Simulation summary

| Formula | Symmetry | Case | Theory | Remark | Result |
|---|---|---|---|---|---|
| an α-In2Se3-type monolayer of In2S3 | - | at -4% biaxial strain, uniform polarization reversal at fixed lattice | PBEsol | not checked against measurements; rough | barrier out of a deeper well on the path 148 meV per 5-atom cell |
| Si–F bond cleavage in Si(OH)3-F via acid hydrolysis with H3O⁺ in water | - | 3 extra explicit H2O, [etchant] = 1 M, associative pathway | B3LYP-D4/C-PCM | this method missed its lab check; probably too high, as the hydronium must stay beside the bond | Gibbs energy rise at 25 °C (between the two points that set ωB97M-V's barrier) 94.2 kJ/mol |
| Ti-for-Al substitution at the Σ5 (310)[001] symmetric tilt grain boundary in NiAl of CsCl type | - | substitutional at an Al site 1.9 Å from the GB plane, one solute per 0.78 nm² | r²SCAN | not checked against measurements | segregation energy from a substitutional site in bulk NiAl (negative if bound) -0.29 eV |
| O vacancy capturing one H in amorphous Ga-Zn-O (Ga:Zn = 1:5) | - | -1 charge state, H–Zn bond lengths 1.63 Å and 1.87 Å, shortest H···O distance 2.49 Å | r²SCAN | a learned potential made the glass; this method's wavenumbers just missed their lab check | highest harmonic wavenumber of H 1508 cm-1; Bader charge of H -0.44 e |
| (101)-oriented α-cristobalite SiO2 with a single-silanol surface concentration of 4.9 × 10¹⁴ cm⁻² | - | C atom (in a molecule with no bond to the surface; bonded to 2 H and 2 C; C-C 1.49 to 1.52 Å) of intact adsorbed butanal, adsorbate coverage of 0.61 per nm² | r²SCAN+rVV10 | at best metastable, as a reacted form is lower | bond length C-H 1.10 Å; height above the adsorbate-free surface's top heavy atom 1.9 Å |
| 4H-SiC | P63mc | Ga on C's site, 4H polytype, hexagonal (h) C site, charge +2, 3 unpaired electrons, no free-carrier scattering, averaged over directions | PBEsol (partly with r²SCAN force constants) + T-matrix and Boltzmann transport | the same calculation in r2SCAN missed its lab check on dopants that give free carriers; the defect's scattering is probably a little low; leaves out scattering by the defect's spin or reorientation; rough, as it's largely extrapolated to long waves; from a small supercell, whose images affect the defect strongly | lattice thermal conductivity at 300 K (1e21 defects/cm³) 55.0 W/(m K) |
| N_O in a-InGaZnO4 (cooling rate 3 K/ps) | - | - | HISS | a learned potential made the glass; not checked against measurements, and a related check on crystals missed; a single hole may be bound too weakly | standard deviation over sites of the effective correlation energy U 0.65 eV |
| atomic S adsorbed on Ru(0001), with a quarter layer of O in hcp hollows (2×2) | - | 0.99 adsorbates per nm² | r²SCAN+rVV10 | - | net Bader charge on the adsorbate -0.39 e; work function change on adsorption 0.02 eV; magnitude of the adsorbate's Hirshfeld spin moment 0.00 μB |
| In-Ga-Zn oxide (amorphous, 3:1:1 metal atomic ratio) | - | In atom (neighbours O at 2.12, 2.14, 2.15, 2.22 and 2.34 Å; H at 1.80 Å; nearest metal Zn at 3.10 Å; 1.8 Å from the defect) at interstitial H (charge -1; as H on metal; nearest metals In at 1.8 Å, In at 2.2 Å, Ga at 2.9 Å, In at 3.0 Å and Zn at 3.7 Å) | HSE06 on r²SCAN geometries | such values missed their lab check, which had only other elements; a learned potential made the glass; usually not the lowest form at this charge; includes a lasting rearrangement of the glass | quadrupole coupling C_Q of ¹¹⁵In -257 MHz; field-gradient asymmetry η 0.48 |
| HNEt2 adsorbed on β-Si3N4(0001) with 6.0 NH2 and 6.0 NH per nm² | - | undissociated, 0.67 molecules/nm² | ωB97M-V//r²SCAN+rVV10 | not checked against measurements | adsorption energy (negative if bound) -0.51 eV |
| amorphous In-Ga-Zn oxide (In:Ga:Zn = 3:1:2) | - | O atom (bonded to 3 In and 1 Zn; 2.99 Å from the defect) at an O vacancy holding one H (charge -1; as H on metal; the missing O was bonded to 2 In and 1 Ga; nearest metals In at 2.0 Å, In at 2.3 Å, Ga at 2.4 Å, Ga at 3.0 Å and Zn at 3.5 Å) | r²SCAN | such values missed their lab check; a learned potential made the glass; metals trap two of the electrons, and in HSE06 such forms are almost never as stable as charge +1 | quadrupole coupling C_Q of ¹⁷O 4.01 MHz; field-gradient asymmetry η 0.32 |
| Aurivillius-phase strontium bismuth tantalate | Cmc2_1 | Zn-for-Ta substitution (Zn_Ta) | DD-RSH-CAM | a charge may not be stable; the carriers may be the host's own | transition level above valence band (+3/+2) 0.04 eV; transition level below conduction band (+3/+2) 4.43 eV |
| Si(100)-(2×1), with one H on each dimer atom | - | reaction Si-H* + HfCl4 → Si-Cl* + HfHCl3 at a full inhibitor layer of butylphosphonic acid (bound by BuPO3H2 + H* → PC4H10O3* + H2; 5.1 per nm²), 1.18 nm² cell | HSE06-D3(BJ)//r²SCAN+rVV10 | not checked against measurements | reaction energy (from the separated reactants to the separated products) 2.60 eV |
| gas-phase reaction Cu(dmap)2 → CuH(dmap) + CH3N(CH3)CH2C(CH3)O | - | dmap: 1-dimethylamino-2-propoxide | r²SCAN+rVV10//PBE0-D3(BJ) | not checked against measurements | reaction enthalpy at 298 K 201.8 kJ/mol |
| aqueous species Co(C2H7O7P2)(H2O)4⁺ | - | octahedral, quartet, ligand bound by 2 phosphoryl O, protonated at alcohol O and phosphoryl O ×3; ligand, in any protonation state: 1-hydroxyethane-1,1-diphosphonate | B3LYP-D4/C-PCM with 12 explicit outer waters | - | mean bond length from Co to the ligand's phosphoryl O 2.135 Å; mean bond length from Co to water 2.144 Å; number of hydrogen bonds donated to the outer waters 9; number of hydrogen bonds accepted from the outer waters 6 |
| gaseous VO(OMe)3⁻ | - | doublet, anion of: trimethoxooxovanadium | ωB97X-D3(BJ) | - | zero-point energy 3.455 eV |
| subsurface interstitial O under the Ru/Si-terminated CsCl-type RuSi(110) surface | - | adsorbate density 5.5 O nm⁻² (4/cell), lowest-energy position of the weakest-bound atom for depths from 2.15 to 4.3 Å, remaining adsorbates on the surface | r²SCAN+rVV10 on rescaled rev-vdW-DF2 geometries | the same calculation in rev-vdW-DF2 missed its lab check on pure metals; the layer reconstructs the surface, and other reconstructions may be lower | energy relative to O on the surface 3.85 eV |
| gaseous AlH2Et | - | name: ethyldihydridoaluminium | binary-encounter-Bethe (BEB) theory on Hartree-Fock orbitals with an ωB97M-V threshold | not checked against measurements | total electron-impact ionization cross section at 70 eV 9.68 Å²; total electron-impact ionization cross section at 100 eV 9.15 Å²; total electron-impact ionization cross section at 200 eV 6.95 Å²; total electron-impact ionization cross section at 500 eV 3.94 Å²; total electron-impact ionization cross section at 1000 eV 2.35 Å² |
| reactant complex of the gas-phase ligand exchange MoH2Cp2 + Al(CH3)2Cl → MoHCp2Cl + AlH(CH3)2 | - | total electron spin 0 | PW6B95-D3(BJ)//ωB97X-D3(BJ) | not checked against measurements | enthalpy at 298 K relative to the separated reactants -97.3 kJ/mol |
| AlN(0001), with NH2 on three in four of the top Al atoms and NH3 on the rest | - | etch step *Al + *NH2 + HF(g) + HF(g) → *Al-F + HF(g) + NH3(g) (HF turning NH2 into NH3, with a second HF as the proton's relay), 1.00 nm² cell | HSE06-D3(BJ)//r²SCAN+rVV10 | one edge is a state of the slab's back; the polar slab has an unscreened field | calculated gap of the thin slab with its surface states (before the step) 3.41 eV; highest occupied level of the slab (before the step, relative to vacuum) -5.89 eV; lowest unoccupied level of the slab (before the step, relative to vacuum) -2.48 eV; calculated gap of the thin slab with its surface states (after the step, with any gaseous product gone) 3.24 eV; highest occupied level of the slab (after the step, with any gaseous product gone, relative to vacuum) -6.05 eV; lowest unoccupied level of the slab (after the step, with any gaseous product gone, relative to vacuum) -2.81 eV |
| product complex for the gas-phase ligand-exchange reaction AlF3 + AlCl3 → AlClF2 + AlCl2F | - | total electron spin 0 | ωB97X-D3(BJ) | - | entropy at 298 K and 1 bar relative to the separated reactants -161.2 J/(mol K); F-Al distance (additional bond between the two reactants) 1.81 Å; F-Al Mayer bond order (additional bond between the two reactants) 0.62; total Hirshfeld charge on the first reactant's atoms 0.01 e |
| zinc-blende gallium arsenide | F-43m | Cl-for-As substitution (Cl_As), charge +1, spin 1/2, about C3v symmetry, nucleus: Ga with 3 As at 2.45 to 2.46 Å, with the most spin | DD-PBE0 on HSE06 geometries | this charge is never the stable one; the isotropic part lacks core polarization | isotropic ⁶⁹Ga hyperfine coupling a 1890 MHz; axial ⁶⁹Ga hyperfine coupling b (A∥ = a + 2b) 67.7 MHz |
| monoclinic zirconium dioxide | - | F interstitial (F_i), overall spin moment 1 μB when the defect charge is 0, 0 μB when it is -1, metastable arrangement when it is 0 | DD-r²SCAN | - | transition level above valence band (0/-1) 1.64 eV; transition level below conduction band (0/-1) 4.37 eV |
| pristine iridium (111) substrate | - | Cl atom (bonded to 3 Ir of the surface) of reacted ClF3 (split into Cl (on Ir) and 3 × F (on Ir)), adsorbate coverage of 0.98 per nm² | r²SCAN on r²SCAN+rVV10 geometries | other products may be lower | Bader charge of Cl (ground state) -0.25 e; Bader charge of Cl (with the core hole, counting its charge) 0.07 e; adsorbate's gain of Bader electrons with the core hole (which overstates the charge transfer) 0.73 |
| F/PtSi(011), Si-terminated, axes b < a < c | - | surface cell area 1.58 nm² | RPBE//rev-vdW-DF2 | not checked against measurements | mean formation energy per adsorbate (0.6 per nm², against F2(g)) -4.32 eV; mean formation energy per adsorbate (2.5 per nm², against F2(g)) -4.33 eV; mean formation energy per adsorbate (5.1 per nm², against F2(g)) -4.33 eV |
| antiparallel bilayer of PtSe2 on SnS2 in AbC CbA stacking | - | sites labeled bottom to top, uppercase for anions and lowercase for cations, strained to the same lattice parameter | HSE06-D3(BJ) on r²SCAN+rVV10 geometries | not checked against measurements; sensitive to the layer spacing, which this method didn't relax | energy relative to AbC AcB stacking 136.79 meV per unit cell |
| disilicon dinitride oxide | - | lattice O atom given an initial recoil energy, sinoite-type, a > b > c, coordinated by 2 Si, 200-atom cell, T = 0 K, initial velocity ~3° off [0-10], 100° from a bond vector toward a neighbor, one run at a recoil energy of 13.1 eV | r²SCAN molecular dynamics | - | potential energy over the perfect crystal's (at 28.56 fs) 11.23 eV; potential energy over the perfect crystal's (at 41.89 fs) 11.18 eV; potential energy over the perfect crystal's (at 61.75 fs) 10.42 eV; potential energy over the perfect crystal's (at 93.11 fs) 10.45 eV; potential energy over the perfect crystal's (at 141.5 fs) 10.07 eV; potential energy over the perfect crystal's (at 208.17 fs) 9.58 eV |
| substitution of H2O2 for H2O in aqueous [RuO(H2O)5]²⁺ to form [Ru(HO2)(OH)(H2O)4]²⁺ | - | ligand, in any protonation state: peroxide | ωB97M-V/SMD//B3LYP-D4 with 12 explicit outer waters | not checked against measurements, and ωB97M-V/SMD's mean absolute error on binding constants is 1.8 log units | log10 of the equilibrium constant at 25 °C 3.3; standard Gibbs energy of reaction at 25 °C -18.7 kJ/mol |
| wurtzite GaN with Sc on 41.7% of the cation sites | - | (0001) film at -2% biaxial strain, one quasi-random Ga28Sc20N48 cell, single domain | r²SCAN | not checked against measurements | elastic constant C11 288 GPa; elastic constant C12 150 GPa; elastic constant C13 131 GPa; elastic constant C33 258 GPa; elastic constant C44 64 GPa |
| gas-phase dissociative electron attachment e⁻ + Ti(MeCp)F3 → Ti(MeCp)F2⁻ + F | - | - | B2GP-PLYP-D3(BJ)//ωB97X-D3(BJ) | not checked against measurements; a ground state's spin is unsure | thermochemical threshold energy at 0 K 4.97 eV |
| an isolated pair of neutral Si and I atoms | - | lowest electronic state found | scalar-relativistic r²SCAN | - | highest occupied orbital energy (1.2 Å apart) -2.75 eV; highest occupied orbital energy (1.3 Å apart) -2.79 eV; highest occupied orbital energy (1.4 Å apart) -2.86 eV; highest occupied orbital energy (1.5 Å apart) -2.97 eV; highest occupied orbital energy (1.6 Å apart) -3.10 eV; highest occupied orbital energy (1.8 Å apart) -3.42 eV |
| isolated system of one neutral nickel atom and one neutral copper atom | - | lowest-energy electronic solution found, head-on encounter, energy as ECM | scalar-relativistic PBE0 | not checked against measurements | distance of closest approach (at 1000 eV) 0.531 Å; distance of closest approach (at 3000 eV) 0.3801 Å |